Computed values

Within ωB97X-D3(BJ), gaseous Co(CO)2(NO)(NCMe)⁺ (doublet, cation of: (acetonitrile)dicarbonyl(nitrosyl)cobalt) is found to have a θ_max(C–Co–N) of 109 deg and a N–Co–N angle of 136 deg.

gaseous Co(CO)3(NO)⁻ (doublet, anion of: tricarbonyl(nitrosyl)cobalt) was studied in ωB97X-D3(BJ), where its θ_max(C–Co–N) equals 114 deg.